Formula & Space group & System & Method & Remark & Result \\
\hline
clean Si(001)-2×1 & - & reaction SiH2Cl2(g) → SiHCl2* + H* (dissociative adsorption; SiHCl2 goes to the Si atom and H to the Ga atom) at the two atoms of one dimer (bare Si and bare Ga), 2.36 nm² cell & r²SCAN+rVV10 & - & length of the newly formed Si-Si bond in the product 2.34 angstrom; new H-Ga bond length in the product 1.55 angstrom \\
a-InGaZnO$_4$ (cooling rate 270 K/ps) & - & O atom (neighbours Ga at 1.86 Å (which has 4 O), Zn at 2.06 Å (5 O), Zn at 2.13 Å (4 O), Zn at 2.15 Å (4 O); 2.4 Å from the defect) at interstitial H (charge 0; as H on metal; nearest metals Zn at 1.7 Å, Zn at 1.7 Å, Zn at 2.6 Å, Zn at 2.7 Å and Zn at 3.0 Å) & LAK on r²SCAN geometries & a learned potential made the glass; this form is never the stable one in HSE06 & l = 0 component of the spin population in the atom's PAW augmentation sphere 0.004 electrons; p spin population ρ$_p$ inside the atom's PAW sphere 0.079 electrons \\
F-terminated α-Al$_2$O$_3$(0001) (15.3 F/nm²) & - & ligand transfer F* + CCl4 → Cl* + CFCl3, which hands Cl to a top Al atom (originally bonded to 3 O and 3 F), simulation cell with a 1.37 nm² cross-section parallel to the surface & r²SCAN+rVV10 & not checked against measurements & reactant adsorption energy before reaction (negative means binding) -0.30 eV; energy of reaction from isolated reactants to desorbed products, with the surface in its most stable structure found 0.89 eV \\
the reaction Ru(CH3NC(CH2)NCH3)(Me-amd)(CO)2* → Ru(Me-amd)(CO)2* + CH3NC(CH2)NCH3* on Ru(10-11) & - & Me-amd: N,N'-dimethylacetamidinate & rev-vdW-DF2 & - & length of the breaking Ru-N bond in the transition state 3.00 angstrom; modulus of the imaginary harmonic frequency of the transition structure on a rigid slab 128 cm^-1; transition-state net Bader charge of the adsorbate -1.25 e; ZPE correction to the forward barrier -0.12 eV \\
H-Si(110) surface & - & reaction Ga(CH3)3(g) + H* → Ga(CH3)2* + CH4(g) (exchange with a surface group; the two bonds swap partners) at a surface Si atom, calculated in a cell of 1.25 square nanometers & RPBE//r²SCAN+rVV10 & not checked against measurements & E$_{ads}$ before reaction (negative = bound) 0.24 eV; ΔE from infinitely separated reactants to infinitely separated products -0.45 eV; pre-desorption reaction energy E$_{rxn}$ (vs. separated reactants) -0.36 eV; energy of desorption of the volatile reaction product -0.08 eV \\
cyclo[CH$_2$CH$_2$CH$_2$CH$_2$CHCH](ads) → cyclo[CH$_2$CH$_2$CH$_2$CHCHCH](ads) + H(ads) on the Si-terminated (111) surface of C54-TiSi$_2$ & - & - & harmonic transition-state theory on optB88-vdW//rev-vdW-DF2 & the same calculation in rev-vdW-DF2 missed its lab check on barriers & log10 of the forward rate constant in s⁻¹ at 200 °C 4.3; log10 of the forward rate constant in s⁻¹ at 300 °C 6.0; log10 of the forward rate constant in s⁻¹ at 400 °C 7.2; log10(k$_{rev}$/s⁻¹) at 300 °C, per site at unit coverages 7.7; log10 γ at 300 °C, γ = reaction probability per gas-surface collision -4.9 \\
first intermediate in the aqueous cleavage of the Si-O bond of Si(OH)3-OB(OH)2 (a cluster model of borosilicate glass) by HF2⁻ & - & 3 further explicit waters, etchant at 1 mol/L, associative path; at this point: adduct & ωB97M-V/SMD//B3LYP-D4 & - & Wiberg bond index of the Si–O bond to the leaving group 0.53; IAO net charge q(Si) of the central atom 1.92 e; IAO charge on the leaving O -0.88 e; Wiberg index of the Si–F bond just formed 0.47 \\
MoSi$_2$ & I4/mmm & unsupported (110) film with a thickness of 1.13 nm, made, slab of 5 atomic layers, ordered H adlayer (5.6 atoms/nm²) on the top surface, 300 K, transport along [1$\bar{1}$0] & RPBE on rescaled r²SCAN geometries & not checked against measurements & ballistic conductance per unit width for a Fermi level shift of -0.2 eV 6.30 G₀/nm; ballistic conductance per unit width for a Fermi level shift of -0.1 eV 5.01 G₀/nm; ballistic conductance per unit width for a Fermi level shift of +0.1 eV 5.68 G₀/nm; ballistic conductance per unit width for a Fermi level shift of +0.2 eV 6.32 G₀/nm \\
polar orthorhombic (space group No. 29) HfO$_2$ co-substituted with Al (6.25% of cation sites) and Y (6.25% of cation sites) plus compensating O-site vacancies (3.12% of O sites) & - & zero pressure, one Hf$_{28}$Al$_2$Y$_2$O$_{62}$ SQS & PBEsol & the polar phase is strongly distorted & mean static dielectric constant at fixed strain 28.3; static relative permittivity ε$_r$ along the long axis a at constant strain 20.4; clamped static relative permittivity along b 29.4; ε$_{cc}$(0) at fixed strain, c being the polar axis 35.3 \\
Mo(110), with half a layer of O in threefold hollows (2×1) & - & C atom (bonded to 2 H and 2 C; one of 2 alike) of intact adsorbed BuOH, coverage 0.89 per nm² & PBEsol ΔSCF on r²SCAN+rVV10 geometries & its lab check passed, but had no case like this; the hole is probably overscreened in this small cell & C 1s core-electron binding energy (CEBE) from E$_F$ on a scale anchored to one measured line 285.12 eV \\
elementary step SiH$_2$CH$_3$* → CH$_3$* + SiH$_2$* on CoSi(100) with mixed Co/Si termination & - & - & optB88-vdW//rev-vdW-DF2 & not checked against measurements & reaction energy with each species adsorbed separately 0.29 eV \\
Si(OH)$_3$-OSiF$_3$ (SiO$_2$ cluster model) + F⁻ at TS1 of aqueous Si-O bond cleavage & - & 3 further explicit waters, etchant at 1 mol/L, associative path; at this point: Si-F forms & ωB97M-V/SMD//B3LYP-D4 & - & Wiberg bond index of the Si–O bond to the leaving group 0.58; IAO net charge q(Si) of the central atom 1.92 e; IAO charge on the leaving O -1.03 e; WBI(Si–F, forming) 0.17 \\